We ran LDA on HfSSe [P3m1] (-0.5% biaxial strain parallel to (0001)) and found that its strain energy is 0.574 meV atom⁻¹ and its mean biaxial stress (tension positive) is -0.861 GPa.
We ran r²SCAN on CdCu [Pm-3m] (+1.5% biaxial strain parallel to (001)) (remark: doubtful) and found that its strain energy is 1.852 meV atom⁻¹.
When a sheet of Zr2Se3S3 (+2% biaxial strain in its plane) is calculated with PET-MAD-S 1.6 (machine-learned potential), the strain energy is 6.343 meV atom⁻¹ and the average in-plane stress (tensile positive) is 1.956 N/m.
When ordered Ta0.5Nb0.5Al3 [C2/m] (+2.4% biaxial strain parallel to (001)) is calculated with PET-MAD-S 1.6 (machine-learned potential), the strain energy is 14.32 meV atom⁻¹ and the mean biaxial stress (tension positive) is 5.818 GPa.
When ilmenite-type cadmium metastannate (+3% biaxial strain parallel to (10-10)) is calculated with MACE-MPA-0+D3(BJ) (machine-learned potential), the strain energy is 13.95 meV atom⁻¹ and the mean biaxial stress (tension positive) is 5.447 GPa.
When ordered Zr0.5Ti0.5O2 [Pmn21] ([100] axis strained uniaxially by +2%) is calculated with PBE, the strain energy is 3.249 meV atom⁻¹ and the longitudinal stress in uniaxial tension (+) or compression (−) is 2.759 GPa.
When zinc metastannate [C2/m] (+1.6% biaxial strain parallel to (100)) is calculated with rigid-ion Morse (force field), the strain energy is 4.188 meV atom⁻¹ and the mean biaxial stress (tension positive) is 3.439 GPa.
We ran PET-OMat-S+D3(BJ) (machine-learned potential) on ordered InTe0.125S0.125Se0.75 [R3m] (-1% biaxial strain parallel to (0001)) and found that its strain energy is 1.383 meV atom⁻¹ and its mean biaxial stress (tension positive) is -0.760 GPa.
When CZTS [I-4] (+1% biaxial strain parallel to (001)) is calculated with PBE+D3(BJ), the strain energy is 1.006 meV atom⁻¹ and the mean biaxial stress (tension positive) is 0.782 GPa.
When Ga5InN6 [Cm] (-1.5% biaxial strain parallel to (001)) is calculated with SevenNet-l3i5 (machine-learned potential), the strain energy is 5.069 meV atom⁻¹ and the mean biaxial stress (tension positive) is -4.432 GPa.
When Hf3CrC2N2 [P4mm] (+1% biaxial strain in the (001) plane) is calculated with PBE (remark: doubtful), the strain energy is 3.795 meV atom⁻¹.
We ran PET-MAD-S 1.6 (machine-learned potential) on Hg3InNa8Pb4 [P-6m2] (+3% biaxial strain in (0001), no Poisson relaxation) and found that its strain energy is 10.12 meV atom⁻¹ and its mean biaxial stress (tension positive) is 1.753 GPa.
When ordered Sn0.3125Ge0.0625Si0.625 [P2] (+1% biaxial strain parallel to (100)) is calculated with r²SCAN, the strain energy is 1.885 meV atom⁻¹ and the mean biaxial stress (tension positive) is 1.271 GPa.
We ran MACE-MPA-0 (machine-learned potential) on Co3MoNb3Ru5 [Pmm2] ([001] axis strained uniaxially by +2%) and found that its strain energy is 2.696 meV atom⁻¹ and its longitudinal stress in uniaxial tension (+) or compression (−) is 3.112 GPa.
When ordered Hf0.5Ti0.5O2 [I-4m2] (-2.4% biaxial strain in (001), no Poisson relaxation) is calculated with MACE-MPA-0 (machine-learned potential), the strain energy is 21.05 meV atom⁻¹ and the mean biaxial stress (tension positive) is -11.47 GPa.
We ran Buckingham (force field) on brookite (titanium dioxide) (+5.4% shear, axes [010] and [001]) and found that its strain energy is 15.20 meV atom⁻¹ and its τ is 8.498 GPa.